Q: What does MS-B86bl give for a sheet of ZrSnTeS3?
A: The density of states N(E) averaged over approximately EF ± 0.4 eV is 0.176 states/eV per atom.

Task: estimate the r2SCAN meta-GGA result for the zirconium manganese germanide ZrMnGe2 [P4/nmm, No. 129].
Answer: mean atomic volume 16.8 Å³ per atom

Task: estimate the HSE06 hybrid DFT result for the lanthanum copper oxide LaCuO3 [Pbcm, No. 57].
Answer: unit cell dimension a 4.029 Å, unit cell dimension b 12.69 Å, c-axis lattice parameter 5.408 Å, density 6.014 g/cc, average distance from each atom to its closest neighbor 1.941 Å and separation of the closest pair of atoms 1.796 Å

Task: estimate the r²SCAN+rVV10 result for intermetallic Ti3RhIr8 [P2/m, No. 10].
Answer: formation enthalpy -0.77 eV per atom

Task: estimate the r2SCAN meta-GGA result for the (110) facet of intermetallic CaAg2In [Fm-3m, No. 225] (film thickness 4.9 Å).
Answer: density of states N(E) averaged over approximately EF ± 0.2 eV 0.487 states/eV per atom

Q: What does HSE06 hybrid DFT give for a neutral vacancy on the titanium sublattice (site 3 of 4) in intermetallic Ti6RuCu5 [Cm, No. 8] (36-atom host supercell)?
A: The density of states N(E) averaged over approximately EF ± 0.4 eV is 0.568 states/eV per atom.

Task: estimate the PET-OMat-S+D3(BJ) (machine-learned potential) result for a neutral H interstitial in SrCu2GeS4 [P3221] (24-atom cell, from the pure elements).
Answer: defect formation energy 0.70 eV

Q: What does mBEEF give for intermetallic Ta3WCr8 [P3m1, No. 156]?
A: The density of states N(E) averaged over approximately EF ± 0.4 eV is 1.067 states/eV per atom.